First-principles data

Formula  System  Method  Result
polar orthorhombic (Pca21) Hf0.5Zr0.5O2 with C on 12.5% of the cation sites  stress-free, one quasi-random Hf14Zr14C4O64 cell  r²SCAN+rVV10  average Bader charge of C 2.38 e; average Bader charge of Hf 2.72 e; average Bader charge of Zr 2.67 e; average Bader charge of O -1.33 e
C-doped monoclinic ZrO2 (P21/c) with 6.25% of cation sites substituted  unstressed, disorder represented by a single Zr30C2O64 quasirandom cell  r²SCAN+rVV10  average Bader charge of C 2.39 e; average Bader charge of Zr 2.68 e; average Bader charge of O -1.33 e